{"formula": "Ir₅CoAl₄", "sg": "P4/mmm, #123", "case": "+1% biaxial strain parallel to (001)", "xc": "DFT (PBEsol)", "net magnetic moment μ [Bohr magnetons per atom]": 0.28}
{"formula": "CoPdAu2In", "sg": "P3m1", "case": "-2% uniaxial strain along [0001]", "xc": "r2SCAN meta-GGA", "net magnetic moment μ [Bohr magnetons per atom]": 0.00}